Calculated properties

RuAuZn2 in P4/mmm, neutral vacancy on the Au sublattice (V_Au), 32-atom simulation cell by r2SCAN meta-GGA -> mean outward NN displacement Δr around the defect -0.065 Å, max. displacement of host atoms 0.116 Å
K3TiTa2O9 in P-3m1, neutral O vacancy (next to 2 Ta), 30-atom cell by r2SCAN meta-GGA -> mean outward NN displacement Δr around the defect 0.267 Å, max. displacement of host atoms 0.267 Å
Hf3ZrC2N2 in C2/m, neutral Hf vacancy (next to 3 C and 3 N), 32-atom cell by r2SCAN meta-GGA -> mean outward NN displacement Δr around the defect 0.124 Å, max. displacement of host atoms 0.150 Å
CaGa2SiN4 in I-42m, neutral vacancy on the Si sublattice (V_Si), 32-atom simulation cell by HSE06 hybrid DFT -> mean outward NN displacement Δr around the defect 0.335 Å, max. displacement of host atoms 0.359 Å